Simulation summary

transition-state theory on optB88-vdW//r2SCAN+rVV10 run on clean TiN(100), reaction [C6H5S]* + Mo(CO)6 → [C6H5S]Mo(CO)5* + CO at a full inhibitor layer of benzenethiol (bound by PhSH → C6H5S* + ½ H2; 2.8 per nm²), surface cell area 1.78 nm², p = 10 Pa (remark: not checked against measurements; an unconfirmed saddle; with estimated vibrations) finished: log10(k_−1/s⁻¹) for the reverse step at 250 °C = 6.4, log10 of the reactive sticking probability at 250 °C = -10.9
transition-state theory on rev-vdW-DF2//r2SCAN+rVV10 run on aminated monoclinic HfO2(001) surface with 3.8 NH2 and 3.8 OH groups per nm² (all in bridging sites), reaction N-H* + RuO4 → N-RuO3(OH)* (with one of the surface's N pulled off it and onto the Ru in the product's settled form), surface cell area 1.06 nm², p = 10 Pa (remark: this method missed its lab check on sticking probabilities; the slab has a lower form) finished: log10(k_−1/s⁻¹) for the reverse step at 250 °C = -1.0